compound  case  functional  remark  result
N-Si2 dangling bond near the polar GaN/Si3N4 interfaces  2.4 Å into the amorphous Si3N4 from interface 2, the N face, (000-1), of GaN against Si3N4, total charge 0, reaction: N• + H2 → N-H + H  LC-ωPBE  one path at one site in one model; the released atom ends up bonded, not free; not checked against measurements  activation barrier in the forward direction 1.03 eV
V_O near an interface of HfO2/SiO2/Si(001)  0.3 Å into the Si from interface 1, the upper (001) face of Si against SiO2, total charge 0, reaction: among the atoms of Si-Si + HCl, a step that breaks Si-Si, Hf-Cl and O-H and forms Si-H, Si-Cl and Si-H  HSE06 hybrid DFT  one path at one site in one model; a more direct path may be much lower; an end point may not be fully relaxed; more than one step, with one saddle converged; not checked against measurements  activation barrier in the forward direction 1.97 eV
three-coordinated Si defect (2 × N, 1 × O neighbors) near the interface of Si(001) with Si4O5N2  1.9 Å into the amorphous Si4O5N2 from interface 1, total charge 0, reaction: Si• + H2 → Si-H + H  LC-ωPBE  one path at one site in one model; not checked against measurements  activation barrier in the forward direction 0.64 eV; reverse barrier 0.28 eV; EFS − EIS 0.36 eV
near-interface Ge dangling bond with two Si and one Ge back-bonds at SiO2 on strain-relaxed Si0.75Ge0.25(001)  0.9 Å into the Si0.75Ge0.25 from interface 1, total charge 0, reaction: Ge• + H2 → Ge-H + H  LC-ωPBE  one path at one site in one model; the released atom ends up bonded, not free; an end point may not be fully relaxed; the same calculation in HSE06 missed its lab check  activation barrier in the forward direction 1.39 eV; reverse barrier 0.56 eV; EFS − EIS 0.83 eV
Si dangling bond bonded to two O atoms and one Si atom near the interface between SiO2 and Si(111)  1.4 Å into the amorphous SiO2 from interface 1, total charge 0, reaction: Si• + NH3 → Si-NH2 + H  r²SCAN+rVV10  one path at one site in one model; the released atom ends up bonded, not free; an end point may not be fully relaxed; more than one step, with one saddle converged; not checked against measurements  activation barrier in the forward direction 0.14 eV
regular Si-O bond near the interface of SiO2 on Si0.5Ge0.5(001) strained to Si  0.6 Å into the Si0.5Ge0.5 from interface 1, total charge 0, reaction: Si-O + H2 → Si-H + H-O  r²SCAN+rVV10  one path at one site in one model; the reactants have a lower arrangement; not checked against measurements  activation barrier in the forward direction 2.33 eV; EFS − EIS 1.66 eV
regular network O atom close to the interface of amorphous Al2O3 on amorphous InGaZnO4  1.2 Å into the amorphous Al2O3 from interface 1, total charge +1, reaction: O-H → H on another O, sought towards the channel's middle  HISS  one path at one site in one model; not checked against measurements  activation barrier in the forward direction 0.37 eV
near-interfacial nitrogen vacancy in the SiO2/GaN(1-100) system  3.3 Å into the GaN from interface 1, total charge +2, reaction: H in the N vacancy → the vacancy + H on a nearby anion  HSE06 hybrid DFT  one path at one site in one model; not checked against measurements  activation barrier in the forward direction 2.03 eV; reverse barrier 1.20 eV; EFS − EIS 0.84 eV
normal Si-O bond near the amorphous SiO2/amorphous InGaZnO4 interface (model 2)  2.1 Å into the amorphous SiO2 from interface 1, total charge 0, reaction: Si-O + H2 → Si-H + H-O  HSE06 hybrid DFT  one path at one site in one model; may include a change elsewhere in the stack; the reactants have a lower arrangement; not checked against measurements  activation barrier in the forward direction 2.45 eV; EFS − EIS 1.52 eV
near-interface Ge dangling bond with two O and one Ge back-bonds at GeO2 on Ge(001) (model 2)  1.1 Å into the amorphous GeO2 from interface 1, total charge 0, reaction: Ge• + H2 → Ge-H + H  r2SCAN meta-GGA  one path at one site in one model; not checked against measurements  activation barrier in the forward direction 1.33 eV
an O vacancy near the interface of HfO2/SiO2 on Si0.75Ge0.25(001) strained to Si  0.3 Å into the Si0.75Ge0.25 from interface 1, the upper (001) face of Si0.75Ge0.25 against SiO2, total charge +1, reaction: Si-H-Si → Si-Si + H on a nearby anion  HISS  one path at one site in one model; not checked against measurements  activation barrier in the forward direction 2.42 eV
C dangling bond (three Si back bonds) near the interface of SiO2 with the polar faces of 4H-SiC  0.8 Å into the 4H-SiC from interface 2, the C face, (000-1), of 4H-SiC against SiO2, total charge 0, reaction: among the atoms of C• + HCl, a step that breaks Cl-H and forms Si-Cl and O-H  HSE06 hybrid DFT  one path at one site in one model; a more direct path may be much lower; not checked against measurements  activation barrier in the forward direction 1.60 eV; reverse barrier 0.32 eV